Computed values

| Compound | System | Functional | Remark | lg(r_net / s⁻¹) per site, competing pathways excluded, T = 150 °C | lg(r_net / s⁻¹) per site, competing pathways excluded, T = 250 °C | lg(r_net / s⁻¹) per site, competing pathways excluded, T = 350 °C |
|---|---|---|---|---|---|---|
| amorphous HfO2 with 6.7×10¹⁴ OH/cm² | reaction [C2H3O2]* + HfCp(OMe)3 → OMe* + [C2H3O2]Hf(C5H5)(OMe)2* (HfCp(OMe)3 = (cyclopentadienyl)trimethoxohafnium) at a full inhibitor layer of acetic acid (bound by AcOH + OH* → C2H3O2* + H2O; 6.7 per nm²), less one molecule per cell,, at a gas pressure of 10 Pa, in a 1.19 nm² simulation cell | transition-state theory on r²SCAN+rVV10 | not checked against measurements; a higher saddle may lie on the way; an unconfirmed saddle; one patch of a glass that a learned potential made; with estimated vibrations | -11.9 | -11.0 | -10.5 |